{"compound": "Sc₂AlInN₄", "space_group": "Cm, no. 8", "method": "revTPSS", "remark": "doubtful: it includes the strain energy of another functional's geometry", "E_mix (ref. Sc₃InN₄ and Al₃InN₄, both C2/m) [meV/atom]": 46.11}